DFT results

Task: estimate the r²SCAN+U result for SnVO2 (C2/m).
Answer: shear modulus 55 GPa and Young's modulus of elasticity 146 GPa

Q: What does r2SCAN give for V5Se2S6 (C2/m)?
A: The shear modulus is 48 GPa and the Young's modulus of elasticity is 118 GPa.